Simulation summary

ScNi₂Al₂ (#129), (100)-oriented surface, thickness t = 7.6 Å | r2SCAN-L (remark: doubtful: it includes the strain energy of another functional's geometry) | surface formation energy 1.6 J/m²